{"compound": "bare rutile TiO2(110)", "system": "ordered monolayer of the amine C4H11N (R-NH2 → RNH2*, R = butyl), 2.61 molecules per nm², 1 per cell", "method": "rev-vdW-DF2", "remark": "not checked against measurements; sensitive to the slab's thickness", "reaction energy per molecule (from the uncoated surface and the gas, negative if favourable) [eV]": -1.65, "reaction energy per area (from the uncoated surface and the gas, negative if favourable) [eV/nm²]": -4.3}
{"compound": "clean (10-10) facet of AlN", "system": "ordered monolayer of the carboxylic acid C12H22O2 (R-COOH → RCOO* + H*, R = undec-10-enyl, H* on a surface anion), 4.32 molecules per nm², 2 per cell", "method": "rev-vdW-DF2", "remark": "not checked against measurements", "reaction energy per molecule (from the uncoated surface and the gas, negative if favourable) [eV]": -4.73, "reaction energy per area (from the uncoated surface and the gas, negative if favourable) [eV/nm²]": -20.4}